{"formula": "rhombohedral LaAlO3", "sg": "R-3c", "case": "N on O's site next to N on O's site, in its lowest form at each charge", "xc": "HSE06", "remark": "rough, as the host's stress is far from linear; not checked against measurements", "∂(ε(+3/+2) − E_VBM)/∂P [meV/GPa]": -30, "d(EC − ET)/dp, +3/+2 level [meV/GPa]": 21}
{"formula": "bixbyite In2O3", "sg": "Ia-3", "case": "Ga on In's site next to Mo on In's site, in its lowest form at each charge", "xc": "HSE06", "remark": "an unsure charge correction; its two charges lie on unlike sites or axes; not checked against measurements", "∂(ε(+3/+2) − E_VBM)/∂P [meV/GPa]": -29, "d(EC − ET)/dp, +3/+2 level [meV/GPa]": 66}